First-principles data

Compound; Symmetry; Method; V/N [Å³ per atom]
Y3GeTe2; C2/m; r2SCAN; 28.3